According to rev-vdW-DF2, solid Ca(C12H26O6)(hfac)2 (C12H26O6 has SMILES COCCOCCOCCOCCOCCOC) (molecular solid, space group: C2/c, formula units per primitive cell: 4, packing: hypothetical, from the Ba analog) has a mean distance between bonded calcium and oxygen atoms of 2.615 Å, a nearest H–H distance between neighbouring molecules of 2.00 Å, a closest approach of oxygen and hydrogen atoms in different molecules of 2.36 Å and a closest approach of fluorine and carbon atoms in different molecules of 2.97 Å.